CdI2-type Br2Fe [P-3m1]; LDA; density of states within about 0.4 eV of the Fermi energy 0.944 states/eV per atom; spin polarization ratio near the Fermi energy -97.94 %; maximum site-projected spin moment 3.340 Bohr magnetons [experimental value: ordered moment 4.4 μB (hexagonal, for Fe, neutron diffraction)]
SeTe4Zn5 [I-4]; PBEsol+U; CBM effective mass 0.10 m₀
InGaZnO4 [R3m], (11-20) surface, 8.2 Å film; PBEsol (remark: doubtful: it includes the strain energy of another functional's geometry); surface energy σ 1.1 J m⁻²
CdHgSTe(11-20) surface [R3m], slab thickness = 8.7 Å; r²SCAN; CBM depth below vacuum 4.3 eV
tetradymite-type Sb2SeTe2, two-dimensional (2D) nanosheet, 2 ML; HSE06; CBM depth below vacuum 4.3 eV
NbSe2, P_Se in a sheet, +0.5% in-plane biaxial strain, 12.5% P doping; PBEsol; density of states within about 0.4 eV of the Fermi energy 0.485 states/eV per atom
B1 OZn, neutral V_O, 32-atom supercell, Zn-rich conditions; WC (remark: doubtful: it includes the strain energy of another functional's geometry); formation energy E_f 1.6 eV
Au2BiIn [P-6m2]; PBEsol; theoretical bandgap 0.0 eV
BrClFeI2Mg, two-dimensional (2D) nanosheet; HSE06 (remark: doubtful); ionization potential 6.5 eV
MnP-type PdSi(100) surface, slab thickness = 11.1 Å; PBEsol; E_vac − E_F 4.9 eV
MgPb4S6Sn [P2/m]; PBE; mean S–neighbor distance (6 nearest neighbors) 2.937 Å
C2NbTi [R-3m], B_C, sublattice concentration 1/14; r2SCAN+rVV10; density of states within about 0.4 eV of the Fermi energy 0.294 states/eV per atom